{"compound": "CsLiSeO4", "space_group": "F-43m", "system": "neutral Se vacancy, 56-atom cell", "method": "OFR2", "remark": "doubtful: the cell's symmetry or starting geometry may have kept it from a lower structure", "net spin moment of the cell [μB]": 6, "largest spin moment on one atom [μB]": 1.232}
{"compound": "In₂Ga₃AsSb₄", "space_group": "Cm", "system": "neutral Sb_{Ga} (site 2 of 3), 30-atom cell", "method": "HSE", "remark": "doubtful", "net spin moment of the cell [μB]": 0.500, "largest spin moment on one atom [μB]": 0.041}
{"compound": "BaTeI", "space_group": "C2/m", "system": "Se_{I}, 1 in 10", "method": "GGA-PBEsol", "remark": "doubtful", "net spin moment of the cell [μB]": 0.442, "largest spin moment on one atom [μB]": 0.031}
{"compound": "In₂GaAlSb₄", "space_group": "P4̄m2", "system": "Cd_{In} (site 2 of 3), 1 in 8", "method": "r2SCAN+D3(BJ)", "remark": "doubtful", "net spin moment of the cell [μB]": 0.407, "largest spin moment on one atom [μB]": 0.046}
{"compound": "TaCl3Br", "space_group": "Immm", "system": "neutral Br vacancy, 30-atom cell", "method": "r2SCAN+D3(BJ)", "net spin moment of the cell [μB]": 1, "largest spin moment on one atom [μB]": 0.194}
{"compound": "MgCd₄Zn₃S₈", "space_group": "Pm", "system": "neutral V_{Cd} (site 4 of 4), 32-atom cell", "method": "r2SCAN+D3(BJ)-ATM", "remark": "doubtful: the moment doesn't fit the electron count, so bands are partly filled on this k-mesh", "net spin moment of the cell [μB]": 1.858, "largest spin moment on one atom [μB]": 0.324}
{"compound": "MnSb₂S₄", "space_group": "P1̄", "system": "Se_{S} (site 4 of 4), 1 in 16", "method": "v2-sregTM", "remark": "not the ground state", "net spin moment of the cell [μB]": 20, "largest spin moment on one atom [μB]": 4.304}
{"compound": "Lu2Si2O7", "space_group": "C2/m", "system": "Cu substituting for Si, 1 in 6", "method": "r2SCAN+rVV10", "net spin moment of the cell [μB]": 3, "largest spin moment on one atom [μB]": 1.140}